First-principles data

AsCa2H (P-3m1, trigonal)
functional: SCAN+rVV10
remark: doubtful
hole mass (harmonic mean over directions): 0.844 m_e

barium titanium nitride (BaTiN2) (P4/nmm, tetragonal)
functional: r2SCAN+rVV10
remark: doubtful
hole mass (harmonic mean over directions): 0.836 m_e

gold rhodium oxide (AuRhO2) (R-3m, rhombohedral)
functional: LDA
hole mass (harmonic mean over directions): 2.196 m_e
shear modulus (Hill average): 50.83 GPa
Young's modulus (Hill average): 141.0 GPa
elastic constant C11: 268.7 GPa
elastic constant C12: 138.0 GPa

HfTiSi2C4 (P3m1)
functional: r2SCAN
hole mass (harmonic mean over directions): 1.597 m_e

S3Se3Sn2Zr (P3m1, trigonal)
functional: r2SCAN+D3(BJ)
hole mass (harmonic mean over directions): 0.289 m_e

SrTe3 (P4/mbm)
functional: GLLB-SC
remark: doubtful: the cell's symmetry or starting geometry may have kept it from a lower structure
hole mass (harmonic mean over directions): 0.328 m_e

Bi2La2O4SSe (Pm, monoclinic)
functional: PBEsol
remark: doubtful
hole mass (harmonic mean over directions): 0.905 m_e

Be2Si2AsP3 (C2)
functional: PBEsol
hole mass (harmonic mean over directions): 0.286 m_e
shear modulus (Hill average): 67.34 GPa
Young's modulus (Hill average): 163.1 GPa
highest zone-centre vibration of the computed cell: 600.9 cm⁻¹
energy of mixing from BeSiP2 and BeSiAs2 in the I-42d structure: 3.799 meV/atom
Poisson's ratio (Hill average): 0.211

Cl2GeI2Pb (P-1, triclinic)
functional: rVV10
remark: doubtful
hole mass (harmonic mean over directions): 1.087 m_e

PtS4Se2Zr2 (P3m1, trigonal)
functional: rVV10
remark: doubtful: the gap is so narrow that the bands may be inverted
hole mass (harmonic mean over directions): 1.043 m_e

LiSn2Br5 (P1)
functional: PBEsol
hole mass (harmonic mean over directions): 0.585 m_e

Hg2Pb3SSe4 (R3m, rhombohedral)
functional: r2SCAN
remark: doubtful
hole mass (harmonic mean over directions): 0.662 m_e

RbVOBr3Cl (P1)
functional: PBEsol
remark: doubtful
hole mass (harmonic mean over directions): 2.081 m_e

C3Ga5N (P63mc, hexagonal)
functional: M11-L
hole mass (harmonic mean over directions): 0.470 m_e

As2Ga5P3 (Imm2, orthorhombic)
functional: LDA
hole mass (harmonic mean over directions): 0.178 m_e

potassium lithium antimonide (K2LiSb) (F-43m, cubic)
functional: r2SCAN
hole mass (harmonic mean over directions): 0.467 m_e

francium thallium niobium selenide (FrTl2NbSe4) (I-42m, tetragonal)
functional: PBEsol
hole mass (harmonic mean over directions): 0.553 m_e
shear modulus (Hill average): 6.11 GPa
Young's modulus (Hill average): 16.54 GPa
elastic constant C11: 52.10 GPa
elastic constant C12: 9.71 GPa
elastic constant C13: 6.10 GPa

indium aluminum oxide (In3AlO6) (R3, rhombohedral)
functional: r2SCAN
remark: doubtful
hole mass (harmonic mean over directions): 2.751 m_e

BrCa4IN2 (R-3m, rhombohedral)
functional: TM
hole mass (harmonic mean over directions): 0.836 m_e

barium beryllium phosphide (BaBe2P2) (I4/mmm, tetragonal)
functional: EV93
hole mass (harmonic mean over directions): 0.243 m_e

Cd2Si2BiAs3 (C2)
functional: r2SCAN+rVV10
hole mass (harmonic mean over directions): 0.078 m_e

rubidium beryllium phosphide (Rb4BeP2) (R-3m, rhombohedral)
functional: TASK
hole mass (harmonic mean over directions): 2.506 m_e

CInOY (R-3m, rhombohedral)
functional: LDA
hole mass (harmonic mean over directions): 0.260 m_e

Na2Rb2STe (P4mm, tetragonal)
functional: r2SCAN
remark: doubtful
hole mass (harmonic mean over directions): 1.185 m_e

Al3As2Ga3P4 (P3m1, trigonal)
functional: r2SCAN
hole mass (harmonic mean over directions): 0.279 m_e
shear modulus (Hill average): 52.06 GPa
Young's modulus (Hill average): 129.6 GPa
elastic constant C11: 163.4 GPa
elastic constant C12: 50.02 GPa

Ba2SnGeO6 (P21)
functional: LDA
hole mass (harmonic mean over directions): 3.508 m_e

SrMn2F6 (P-31m)
functional: HSE06
remark: doubtful
hole mass (harmonic mean over directions): 5.454 m_e

thallium copper silver sulfide (Tl4CuAg3S4) (I-42m, tetragonal)
functional: rVV10
remark: doubtful: the gap is so narrow that the bands may be inverted
hole mass (harmonic mean over directions): 0.830 m_e

LiNaMoS4 (I-4)
functional: r2SCAN
hole mass (harmonic mean over directions): 2.018 m_e

RbNaMgSe2 (I-4m2)
functional: r2SCAN
hole mass (harmonic mean over directions): 1.224 m_e

AsF4K (C2, monoclinic)
functional: r2SCAN+D3(BJ)-ATM
remark: doubtful
hole mass (harmonic mean over directions): 6.388 m_e

scandium indium lead chloride (ScInPbCl6) (P312, trigonal)
functional: r2SCAN
hole mass (harmonic mean over directions): 1.666 m_e